DFT results

revPBE run on ScVMo2 (space group P2/m), +3% biaxial strain in the (010) plane finished: DOS within ~0.2 eV of E_F = 1.063 states/eV per atom, Fermi velocity averaged over the Fermi surface = 3.473 10⁵ m/s, elastic strain energy = 15.20 meV atom⁻¹, mean in-plane stress σ_∥ (positive = tensile) = 4.423 GPa